According to RPBE//rev-vdW-DF2, an adlayer of OH on Mo(111) (1.2 nm² cell) has an average formation energy per adsorbed species at 0.8 per square nanometre, relative to H2O and H2 in the gas phase of -0.88 eV, an average formation energy per adsorbed species at 3.3 per square nanometre, relative to H2O and H2 in the gas phase of -1.02 eV, an average formation energy per adsorbed species at 5.8 per square nanometre, relative to H2O and H2 in the gas phase of -0.97 eV, an average formation energy per adsorbed species at 7.5 per square nanometre, relative to H2O and H2 in the gas phase of -0.99 eV, an average formation energy per adsorbed species at 9.2 per square nanometre, relative to H2O and H2 in the gas phase of -0.92 eV and an average formation energy per adsorbed species at 11.6 per square nanometre, relative to H2O and H2 in the gas phase of -0.71 eV.